Calculations on a surface Si atom (bonded to 3 Si, and to Cl of the adsorbate; 1.5 Å below the adsorbate-free surface's top heavy atom) beside reacted ZrCl4 (split into Cl3FZr (with F from the slab, on F) and Cl (on Si)) on F-terminated Si(100)-(2×1) (one F per dimer atom) (at a coverage of 0.85/nm²) with HSE06 ΔSCF on r2SCAN+rVV10 geometries (remark: its lab check passed, but had no case like this; other products may be lower) yield a Si 2p3/2 core ionization energy (relative to the vacuum level of the surface with no adsorbate, calibrated using one experimental peak) of 106.55 eV and a Si 2p3/2 core-level shift with respect to the substrate line of 0.83 eV.
With optB88-vdW//rev-vdW-DF2, we obtain for Al(CH3)3 on RuAl(100) with Al termination and an Ru precoverage of 22.3 per nm² (1.07 nm² surface supercell) (remark: the same calculation in rev-vdW-DF2 missed its lab check on clean surfaces; the program warned about an electronic state; an adsorbed state may be short-lived; it may split as it lands; the layer is metastable) an adsorbate binding energy (negative = attractive) of -3.47 eV and a ΔE_ads relative to the clean surface (positive = weaker adsorption) of -2.00 eV.
With HSE06 on r2SCAN geometries, we obtain for an In atom (bonded to 6 O; to 5 O without the defect; 2.87 Å from the defect) at interstitial H (charge -1; as a hydroxyl; nearest metals Zn at 2.4 Å, In at 2.5 Å, Zn at 2.7 Å, Zn at 2.7 Å and In at 2.9 Å) in amorphous indium gallium zinc oxide with an atomic ratio of In:Ga:Zn = 2:1:2 (remark: such values missed their lab check, which had only other elements; a learned potential made the glass; metals trap two of the electrons, and in HSE06 such forms are almost never as stable as charge +1; includes a lasting rearrangement of the glass; the sign means little, as η is near 1) a C_Q(¹¹⁵In) of -252 MHz.
Calculations on the gas-phase reaction Sn(tBu)(NMe2)3 → Sn(NMe2)3 + tBu with PBE0-D3(BJ) yield a BDE_298 of 195.2 kJ mol⁻¹ and a ΔS_rxn at 298 K and 1 bar of 203 J/(mol K).
With r2SCAN+rVV10, we obtain for Gd substituting for Hf paired with an O vacancy at the 180° domain wall on (010) in polar orthorhombic (Pca2₁) Hf0.5Zr0.5O2 (wall propagation by O passage through the cation plane, tetragonal mode flipped with zero polar-layer shift (local Pbca stacking), (001)-layered cations, total defect charge +1, sites (0, 0, 0) and (0.25, -0.25, -0.25) of the nonpolar prototype cell, 3-fold O site, areal pair density 1/(53 Å²)) (remark: not checked against measurements) an energy barrier for moving the defect-free domain wall over the same wall area of 0.743 eV.
With transition-state theory with Eckart tunneling on PW6B95-D3(BJ)//ωB97X-D3(BJ), we obtain for the gas-phase oxidative addition of NH3 to MoCl4 to form MoH(NH2)Cl4 (remark: the same calculation in ωB97M-V missed its lab check on rates; needs a change of spin, so may be far slower; may be far slower at low pressure) a log₁₀ k∞ at 100 °C (singlet PES, k∞ in cm³ molec⁻¹ s⁻¹) of -37.2, a log₁₀ k∞ at 200 °C (singlet PES, k∞ in cm³ molec⁻¹ s⁻¹) of -32.2, a log₁₀ k∞ at 300 °C (singlet PES, k∞ in cm³ molec⁻¹ s⁻¹) of -28.9 and a log₁₀ k∞ at 400 °C (singlet PES, k∞ in cm³ molec⁻¹ s⁻¹) of -26.6.
Calculations on an aluminum substitutional on hafnium (Al_Hf) in HZO (HfZrO4) (space group No. 4) (ordered phase of the alloy) with DD-RSH-CAM yield an Al–O nearest-neighbour bond length for charge +1 of 1.82 angstrom, a displacement of Al from the lattice site in charge state +1 of 0.47 angstrom, an Al–O nearest-neighbour bond length for charge -1 of 1.87 angstrom and a displacement of Al from the lattice site in charge state -1 of 0.27 angstrom.
With HSE06 on r2SCAN geometries, we obtain for an In atom (bonded to 5 O at 2.08 to 2.17 Å) in amorphous indium gallium zinc oxide with an atomic ratio of In:Ga:Zn = 4:2:3 (defect-free quenched configuration #2) (remark: such values missed their lab check, which had only other elements; a learned potential made the glass) a C_Q(¹¹⁵In) of 289 MHz.
With r2SCAN, we obtain for the C54 TiSi2(001) / about 10 Å of melt-quenched TiN / C54 TiSi2(001) junction (mean of 3 small samples, listed from the bottom up, close-packed rows parallel, with a the shortest axis and c the longest) (remark: this method missed its lab check; a learned potential made the glass) a rigid W_sep at the weakest rigid cut of 3.41 J m⁻².
With ωB97M-V//PBE0-D3(BJ), we obtain for the gas-phase reaction TeH(NEtMe) → TeH + NEtMe (remark: not checked against measurements; spin-orbit coupling is treated only roughly) a BDE_298 of 159.7 kJ mol⁻¹, a Gibbs free energy of reaction at 298 K and 1 bar of 112 kJ mol⁻¹, a Gibbs free energy of reaction at 500 K and 1 bar of 80 kJ mol⁻¹ and a Gibbs free energy of reaction at 700 K and 1 bar of 49 kJ mol⁻¹.
Calculations on Mo2Lu2C3 (space group No. 12) (r2SCAN-relaxed structure, b < c < a) with LAK yield an average Fermi velocity of 4.26 ×10⁵ m/s.
Calculations on F_Se in free-standing monolayer 1T-HfSe2 with rev-vdW-DF2 yield a stable charge state at midgap Fermi level of 1 e.
With HSE06 on r2SCAN geometries, we obtain for an O atom (bonded to 1 In, 2 Ga and 1 Zn at 1.84 to 2.27 Å) in amorphous InGaZnO4 with a low mass density of 5.53 g cm⁻³ (defect-free quenched configuration #1) (remark: such values missed their lab check; a learned potential made the glass) a ¹⁷O quadrupolar coupling constant C_Q of -3.11 MHz.
With HSE06-D3//r2SCAN+rVV10, we obtain for SiCl4 on a suspended single layer of WSe2 (adsorbed as the whole molecule, 0.66 per square nanometre) (remark: not checked against measurements) an electronic adsorption energy ΔE_ads, exothermic negative of -0.67 eV.
With HSE06 on r2SCAN geometries, we obtain for Al-doped 3C-SiC (F-43m) with 3.7% of the C sites substituted (1.8×10²¹ cm⁻³) (periodically doped with neutral impurities, r2SCAN cell parameters from before doping, excluding SOC) (remark: not checked against measurements; the valence band edge is ill-defined) a theoretical mean energy of the lowest minority-spin impurity band in the gap (above the valence band edge) of 0.87 eV, a theoretical bottom of the lowest minority-spin impurity band in the gap (above the valence band edge) of 0.62 eV, a theoretical top of the lowest minority-spin impurity band in the gap (above the valence band edge) of 2.19 eV, a degree of occupation of the lowest minority-spin impurity band in the forbidden gap of 88 %, a share on Al of the lowest minority-spin impurity band in the gap of 24 % and a fraction of the lowest minority-spin in-gap impurity band localized on the neighbors of Al of 38 %.
With LAK on r2SCAN geometries, we obtain for an In atom (neighbours O at 2.03, 2.12, 2.20, 2.22 and 2.25 Å; nearest metal Zn at 3.14 Å; 2.03 Å from the defect) at an O vacancy holding one H (charge 0; as H on metal; the missing O was bonded to 2 In, 1 Ga and 1 Zn; nearest metals In at 2.0 Å, In at 2.0 Å, In at 2.6 Å, In at 3.3 Å and Ga at 3.5 Å) in amorphous indium gallium zinc oxide with an atomic ratio of In:Ga:Zn = 5:1:3 (remark: not checked against measurements; a learned potential made the glass; the structure isn't a minimum in HSE06; it may ionize in a larger cell; the isotropic part lacks core polarization; this form is never the stable one in HSE06) an isotropic hyperfine interaction with the indium-115 nucleus of 914 MHz, an A_min(¹¹⁵In) (hyperfine principal value of smallest magnitude) of 875 MHz, a second-strongest principal hyperfine coupling to the indium-115 nucleus of 878 MHz and a largest-magnitude eigenvalue of the In-115 hyperfine matrix of 989 MHz.